DFT results

monoclinic ordered Cs₀.₅Rb₀.₅O (space group C2/c), fixed CsKO₂ cell
functional: HLE17
harmonic mean of the directional hole effective masses: 5.131 mₑ

tetragonal Mg₄Na₂Cs₂Sb₃As (space group I4mm)
functional: MVS
harmonic mean of the directional hole effective masses: 0.611 mₑ